First-principles data

## NbTe2, 2D sheet
GGA-PBE results
remark: without LO-TO splitting
top zone-centre optical mode: 242 1/cm

## Pb2ZrHfSe6 [Cm]
GGA-PBEsol results
remark: without LO-TO splitting
top zone-centre optical mode: 285 1/cm

## FeCoGa2 [Pmc2_1]
SevenNet-0 (machine-learned potential) results
remark: without LO-TO splitting
top zone-centre optical mode: 239 1/cm

## CdZnCl4 [C2/m]
BLYP+D3 results
remark: without LO-TO splitting
top zone-centre optical mode: 261 1/cm